First-principles data

r²SCAN predicts that AlInN2 (space group P-4m2) (+2% uniaxial strain along [100]) has a c of 4.656 Å, a theoretical density of 5.467 g cm⁻³, a mean nearest-neighbour distance of 1.980 Å, a shortest bond length from N to its first coordination sphere of 1.920 Å, a longest N–neighbour distance in the first coordination sphere of 2.149 Å and a mean transverse strain ε_trans of -0.564 %. HSE06+D3(BJ) predicts that ReMoS4 (space group Amm2) has a formation energy of -0.75 eV/atom. LDA predicts that SrCaCdI6 (space group P312) has a directionally averaged hole effective mass (harmonic mean) of 0.590 m_0, a Voigt–Reuss–Hill shear modulus of 6.87 GPa, a modulus of elasticity (Hill average) of 17.91 GPa, a highest Γ-point phonon frequency of the simulation cell of 187.7 cm-1, a mixing enthalpy with respect to P-31m Ca2CdI6 and P-31m Sr2CdI6 of 1.308 meV/atom and a VRH Poisson's ratio of 0.303. BEEF-vdW predicts that Cu2Au2Ag (space group C2/c) has a density of states within about 0.4 eV of the Fermi energy of 0.278 states/eV per atom and a mixing enthalpy with respect to Immm Au4Ag and Immm Cu4Ag of -15.19 meV/atom.